Calculated properties

Pt$_{2}$Co$_{4}$AlGa$_{5}$ (I4/mmm, no. 139) was studied in WC, where its electronic density of states near the Fermi level (within about 0.4 eV) equals 0.412 states/eV per atom.
L10 ZnPt was studied in DFT (r2SCAN), where its electronic density of states near the Fermi level (within about 0.4 eV) equals 0.203 states/eV per atom and its Γ-point frequency of the computational cell's topmost phonon branch equals 217.3 cm^-1.
Within DFT-PBEsol, ordered Ba$_{2}$Zn$_{0.5}$Cd$_{0.5}$ (P2/m, no. 10) is found to have an electronic density of states near the Fermi level (within about 0.4 eV) of 1.011 states/eV per atom, a Γ-point frequency of the computational cell's topmost phonon branch of 97.66 cm^-1 and an enthalpy of mixing ΔH$_{mix}$ from the I4/mmm end members Ba$_{2}$Zn and Ba$_{2}$Cd of 6.336 meV per atom.
Cu$_{2}$VTe$_{3}$S (Cm, no. 8) was studied in SCAN+rVV10, where its electronic density of states near the Fermi level (within about 0.4 eV) equals 0.450 states/eV per atom and its enthalpy of mixing ΔH$_{mix}$ from the P$\bar{4}$2m end members Cu$_{2}$VS$_{4}$ and Cu$_{2}$VTe$_{4}$ equals -15.88 meV per atom.
Within OFR2, ordered Hf$_{0.5}$Zr$_{0.5}$H$_{2}$ (P4/mmm, no. 123) is found to have an electronic density of states near the Fermi level (within about 0.4 eV) of 0.209 states/eV per atom and an enthalpy of mixing ΔH$_{mix}$ from the I4/mmm end members ZrH$_{2}$ and HfH$_{2}$ of -1.240 meV per atom.
Within MS-PBEl, Ba$_{3}$Sc$_{2}$ZrO$_{9}$ (P$\bar{3}$m1, no. 164) is found to have an electronic density of states near the Fermi level (within about 0.4 eV) of 0.792 states/eV per atom.
Within DFT-PBEsol, TaNb$_{2}$C$_{3}$ (P$\bar{6}$m2, no. 187) (cell parameters taken from TaMo$_{2}$C$_{3}$) is found to have an electronic density of states near the Fermi level (within about 0.4 eV) of 0.685 states/eV per atom.
Within rev-vdW-DF2, WTiSe$_{3}$Te (P3m1, no. 156) is found to have an electronic density of states near the Fermi level (within about 0.4 eV) of 0.417 states/eV per atom.
Within hybrid DFT (HSE06), Ti$_{2}$Co$_{3}$NiAl$_{6}$ (I4mm, no. 107) (P = 1.5 GPa) is found to have an electronic density of states near the Fermi level (within about 0.4 eV) of 0.331 states/eV per atom.
MnFe$_{2}$Sn$_{3}$ (Cmmm, no. 65) was studied in DFT-PBEsol, where its electronic density of states near the Fermi level (within about 0.4 eV) equals 0.742 states/eV per atom, its spin polarization around the Fermi energy equals -34.37 % and its largest atomic spin magnetic moment equals 2.258 μB.
Within DFT-PBEsol, Hf$_{3}$ZrTi$_{2}$N$_{6}$ (P4/mmm, no. 123) is found to have an electronic density of states near the Fermi level (within about 0.4 eV) of 0.370 states/eV per atom.
Within HSE12+SOC, Hf2TaTi3N6 (R32) is found to have an electronic density of states near the Fermi level (within about 0.4 eV) of 0.247 states/eV per atom.
A15 Ta$_{3}$Si was studied in optB88-vdW, where its electronic density of states near the Fermi level (within about 0.4 eV) equals 0.950 states/eV per atom.
Within DFT (r2SCAN), YZrPb (P4/nmm, no. 129) is found to have an electronic density of states near the Fermi level (within about 0.4 eV) of 0.696 states/eV per atom.
Cd$_{2}$SnHgS$_{2}$Te$_{2}$ (Cm, no. 8) was studied in DFT (LDA), where its electronic density of states near the Fermi level (within about 0.4 eV) equals 0.109 states/eV per atom.
Ti$_{3}$Mo$_{2}$WGe$_{2}$Si (Amm2, no. 38) was studied in DFT (LDA), where its electronic density of states near the Fermi level (within about 0.4 eV) equals 0.764 states/eV per atom and its enthalpy of mixing ΔH$_{mix}$ from the P$\bar{6}$2m end members Ti$_{3}$Mo$_{3}$Ge$_{2}$Si and Ti$_{3}$W$_{3}$Ge$_{2}$Si equals -1.164 meV per atom.